In6GaAs2PSb4 (Cm) / LDA (remark: doubtful: it includes the strain energy of another functional's geometry) / energy of mixing from In6GaAs3Sb4 and In6GaP3Sb4 in the Cm structure -0.890 meV/atom